Computed values

[PBEsol on HSE06 geometries] alpha-quartz SiO2 (space group P3221), Al on Si's site next to interstitial Cu, charge -1, spin 1/2, about C2 symmetry, nucleus: Cu with 2 O at 2.07 Å and 1 Si at 2.30 Å, part of the defect and with the most spin (remark: transition-metal guests' couplings missed their lab check; this charge is never the stable one; much of the isotropic part may be the PAW potential's error; the orbital term is left out, and may be large): A_iso(⁶³Cu) = 3308 MHz
[PBEsol on HSE06 geometries] anatase TiO2 (space group I41/amd), Cu on Ti's site, charge -2, spin 1/2, about C2v symmetry, nucleus: Cu with 6 O at 1.95 to 2.32 Å, part of the defect and with the most spin (remark: transition-metal guests' couplings missed their lab check; much of the isotropic part may be the PAW potential's error; the orbital term is left out, and may be large): A_iso(⁶³Cu) = -184 MHz
[PBEsol on HSE06 geometries] Si₂N₂O (space group #36), point defect Cu_{Si}, charge -2, spin 1/2, about C1 symmetry, nucleus: Cu with 1 O at 1.85 Å and 3 N at 1.89 to 2.02 Å, part of the defect and with the most spin (remark: transition-metal guests' couplings missed their lab check; much of the isotropic part may be the PAW potential's error; the orbital term is left out, and may be large): A_iso(⁶³Cu) = -86.7 MHz
[HSE06] alpha-Al2O3 (space group R-3c), interstitial Cu, charge +2, spin 1/2, about Ci symmetry, nucleus: Cu with 6 O at 1.93 to 2.06 Å and 2 Al at 2.25 Å, part of the defect and with the most spin (remark: transition-metal guests' couplings missed their lab check; much of the isotropic part may be the PAW potential's error; the orbital term is left out, and may be large): A_iso(⁶³Cu) = -284 MHz
[r2SCAN on HSE06 geometries] 4H-SiC (space group P63mc), Cu on Si's site, 4H polytype, charge -1, spin 1, on the hexagonal site of Si, about C3v symmetry, nucleus: Cu with 4 C at 2.00 to 2.03 Å, part of the defect and with the most spin (remark: transition-metal guests' couplings missed their lab check; not fully relaxed; much of the isotropic part may be the PAW potential's error; the orbital term is left out, and may be large): A_iso(⁶³Cu) = -122 MHz
[PBEsol on HSE06 geometries] monoclinic HfO2 (space group P21/c), Cu on Hf's site, charge +1, spin 1, about C1 symmetry, nucleus: Cu with 4 O at 1.80 to 1.84 Å, part of the defect, 1.84 Å from the atom with the most spin (remark: transition-metal guests' couplings missed their lab check; a lower, rearranged state exists; the ground state is unsure): A_iso(⁶³Cu) = -33.1 MHz, anisotropic part (A∥ − A_iso)/2 of the ⁶³Cu hyperfine interaction = 12.1 MHz
[DD-PBE0 on HSE06 geometries] zincblende SiGe, point defect Cuᵢ, an ordered alloy, charge 0, spin 1/2, about Td symmetry, nucleus: Cu with 4 Si at 2.45 Å and 6 Ge at 2.80 to 2.81 Å, part of the defect and with the most spin (remark: transition-metal guests' couplings missed their lab check; probably depends on the cell's size): A_iso(⁶³Cu) = 1707 MHz, anisotropic part (A∥ − A_iso)/2 of the ⁶³Cu hyperfine interaction = 0.00 MHz
[r2SCAN on HSE06 geometries] c-In₂O₃, point defect Cu_{In}, charge 0, spin 1, on the In site with 6 O at a mean 2.18 Å, about S6 symmetry, nucleus: Cu with 6 O at 2.05 to 2.06 Å, part of the defect and with the most spin (remark: transition-metal guests' couplings missed their lab check; much of the isotropic part may be the PAW potential's error; the orbital term is left out, and may be large): A_iso(⁶³Cu) = -249 MHz